Calculated properties

Within r²SCAN, TiCoH5 [Imm2] is found to have a total magnetic moment per atom of 0.00 μB/atom. Within r²SCAN, CsKAs2O6 [C2] is found to have a total magnetic moment per atom of 0.00 μB/atom. WBeB4 [P-6m2] was studied in r²SCAN, where its total magnetic moment per atom equals 0.00 μB/atom. iron monoxide [P-1] was studied in r²SCAN, where its total magnetic moment per atom equals 0.00 μB/atom. Within r²SCAN, lanthanum tungsten nitride [R3m] is found to have a total magnetic moment per atom of 0.00 μB/atom. P2Br3Cl4 [P-1] was studied in r2SCAN+D4, where its total magnetic moment per atom equals 0.00 μB/atom. SrOs2O7 [Cmcm] was studied in r²SCAN, where its total magnetic moment per atom equals 0.00 μB/atom. IrTe6I3 [R-3c] was studied in r2SCAN+rVV10, where its total magnetic moment per atom equals 0.00 μB/atom. Within r²SCAN, Fe2ZrF10 [P-6m2] is found to have a total magnetic moment per atom of 0.00 μB/atom. protactinium metal [R-3m] was studied in optB86b-vdW, where its total magnetic moment per atom equals 0.00 μB/atom. Within r²SCAN, Li3Ca3SbAs2 [P-62m] is found to have a total magnetic moment per atom of 0.00 μB/atom. Within r²SCAN, CsBeAsO4 [F-43m] is found to have a total magnetic moment per atom of 0.00 μB/atom. hexagonal Y2Ni17 was studied in r²SCAN, where its total magnetic moment per atom equals 0.48 μB/atom. Measurements on it find a saturation moment per atom of 0.26 μB. Within r2SCAN+U, Ra3Ni3O8 [P-3m1] is found to have a total magnetic moment per atom of 0.43 μB/atom. Ag2TeS3 [P63cm] was studied in r2SCAN+rVV10, where its total magnetic moment per atom equals 0.00 μB/atom. Within r²SCAN, Mn9Al [P21] is found to have a total magnetic moment per atom of 0.38 μB/atom.